The reaction [C2H3O2]* + Ru(dmbd)(CO)3 → [C2H3O2]Ru(dmbd)(CO)2* + CO (Ru(dmbd)(CO)3 = tricarbonyl(2,3-dimethylbutadiene)ruthenium) at a full inhibitor layer of acetic acid (bound by AcOH + NH2* → C2H3O2* + NH3; 4.3 per nm²) on a-Si3N4 with 4.3 NH2/nm² and 4.3 NH/nm² (at a gas pressure of 10 Pa, in a 1.16 nm² simulation cell) was studied in transition-state theory on r²SCAN+rVV10 (remark: not checked against measurements; from a constrained structure, not a true saddle; its edge-sharing tetrahedra may be unusually reactive; one patch of a glass that a learned potential made; the slab has a lower form; the true top may be higher; with estimated vibrations), where its log10 of the forward prefactor in s⁻¹ at 250 °C, with the adsorbed state as the initial state equals 11.0 and its common logarithm of the forward reaction rate coefficient (per second, from the adsorbed state) at 250 °C equals -7.7. Within transition-state theory on r²SCAN+rVV10, the reaction SiMe3Cl → SiMe3* + Cl* (SiMe3Cl = chlorotrimethylsilane) on Ru(0001) (clean surface) (at a gas pressure of 10 Pa, in a 1.01 nm² simulation cell) (remark: this method missed its lab check on sticking probabilities; with estimated vibrations) is found to have a log10 of the forward prefactor in s⁻¹ at 250 °C, with the adsorbed state as the initial state of 12.0 and a common logarithm of the forward reaction rate coefficient (per second, from the adsorbed state) at 250 °C of 6.6. Within transition-state theory on r²SCAN+rVV10, the reaction [CH3S]* + Hf(NMe2)4 → NMe2* + [CH3S]Hf(NMe2)3 (Hf(NMe2)4 = tetrakis(dimethylamido)hafnium) at a full inhibitor layer of methanethiol (bound by MeSH → CH3S* + ½ H2; 8.1 per nm²), less one molecule per cell, on W(110) (clean surface) (at a gas pressure of 10 Pa, in a 1.48 nm² simulation cell) (remark: not checked against measurements; an inhibitor lifts off the surface, over an unknown barrier; from a constrained structure, not a true saddle; the reference layer relaxed to a lower form; with estimated vibrations) is found to have a log10 of the forward prefactor in s⁻¹ at 250 °C, with the adsorbed state as the initial state of 8.5 and a common logarithm of the forward reaction rate coefficient (per second, from the adsorbed state) at 250 °C of -23.4. Within transition-state theory on r²SCAN+rVV10, the reaction O-H* + Ru(PhEt)(Et-chd) → O-Ru(PhEt)(Et-chd·H)* (Ru(PhEt)(Et-chd) = (1-ethyl-1,4-cyclohexadiene)(ethylbenzene)ruthenium) at a full inhibitor layer of butylphosphonic acid (bound by BuPO3H2 + OH* → PC4H10O3* + H2O; 3.4 per nm²) on amorphous SiO2 with 4.1 OH/nm² (at a gas pressure of 10 Pa, in a 1.45 nm² simulation cell) (remark: not checked against measurements; a structure isn't fully relaxed; from a constrained structure, not a true saddle; one patch of a glass that a learned potential made; the slab has a lower form; with estimated vibrations) is found to have a log10 of the forward prefactor in s⁻¹ at 250 °C, with the adsorbed state as the initial state of 13.0 and a common logarithm of the forward reaction rate coefficient (per second, from the adsorbed state) at 250 °C of -49.7. The reaction [CH3S]* + HfCp(NMe2)3 → NMe2* + [CH3S]Hf(C5H5)(NMe2)2 (HfCp(NMe2)3 = (cyclopentadienyl)tris(dimethylamido)hafnium) at a full inhibitor layer of methanethiol (bound by MeSH → CH3S* + ½ H2; 6.1 per nm²), less one molecule per cell, on Cu(111) (clean surface) (at a gas pressure of 10 Pa, in a 1.48 nm² simulation cell) was studied in transition-state theory on r²SCAN+rVV10 (remark: not checked against measurements; with estimated vibrations), where its log10 of the forward prefactor in s⁻¹ at 250 °C, with the adsorbed state as the initial state equals 12.7 and its common logarithm of the forward reaction rate coefficient (per second, from the adsorbed state) at 250 °C equals -0.8. The reaction [C2H2N3]* + Hf(NMe2)4 → NMe2* + [C2H2N3]Hf(NMe2)3* (Hf(NMe2)4 = tetrakis(dimethylamido)hafnium) at a full inhibitor layer of 1,2,4-triazole (bound by triazole + OH* → C2H2N3* + H2O; 4.2 per nm²) on amorphous HfO2 with 6.7 OH/nm² (at a gas pressure of 10 Pa, in a 1.19 nm² simulation cell) was studied in transition-state theory on r²SCAN+rVV10 (remark: not checked against measurements; an unconfirmed saddle; one patch of a glass that a learned potential made; with estimated vibrations), where its log10 of the forward prefactor in s⁻¹ at 250 °C, with the adsorbed state as the initial state equals 13.1 and its common logarithm of the forward reaction rate coefficient (per second, from the adsorbed state) at 250 °C equals 1.2. Within transition-state theory on r²SCAN+rVV10, the reaction MoO2Cl2 → MoO2Cl* + Cl* at a full inhibitor layer of pyrrole (bound by pyrrole → C4H4N* + ½ H2; 4.6 per nm²) on bare Mo(110) (1.54 nm² cell, gas at 10 Pa) (remark: not checked against measurements; from a constrained structure, not a true saddle; the adsorbed precursor is ionized, so this holds only at about one per cell; the inhibitors move aside, over an unknown barrier; the top may be a constrained point on the way into the layer; with estimated vibrations) is found to have a log10 of the forward prefactor in s⁻¹ at 400 °C, with the adsorbed state as the initial state of 11.8 and a common logarithm of the forward reaction rate coefficient (per second, from the adsorbed state) at 400 °C of 10.3. The reaction O-[C5H13O2Si]* + MoCl5 → O-MoCl4* + [C5H13O2Si]Cl at a full inhibitor layer of trimethoxy(propyl)silane (bound by Si(nPr)(OMe)3 + H* → SiC5H13O2* + CH4O; 1.8 per nm²) on TiN(111), with a full layer of O in the places of the next N, and H on one O in three (1.62 nm² cell, gas at 10 Pa) was studied in transition-state theory on r²SCAN+rVV10 (remark: not checked against measurements; each molecule is taken to wait as the bound ion; the adsorbed precursor is ionized, so this holds only at about one per cell; with estimated vibrations), where its log10 of the forward prefactor in s⁻¹ at 400 °C, with the adsorbed state as the initial state equals 13.4 and its common logarithm of the forward reaction rate coefficient (per second, from the adsorbed state) at 400 °C equals -4.3. Within transition-state theory on r²SCAN+rVV10, the reaction butanal → C4H7O* + H* (by C-H scission) on OH-terminated a-WO3 (4.1 OH/nm²) as a model for tungsten native oxide (at a gas pressure of 10 Pa, in a 1.46 nm² simulation cell) (remark: this method missed its lab check on sticking probabilities; a higher saddle may lie on the way; an unconfirmed saddle; its electronic state is in doubt; one patch of a glass that a learned potential made; with estimated vibrations) is found to have a log10 of the forward prefactor in s⁻¹ at 250 °C, with the adsorbed state as the initial state of 11.7 and a common logarithm of the forward reaction rate coefficient (per second, from the adsorbed state) at 250 °C of -10.9.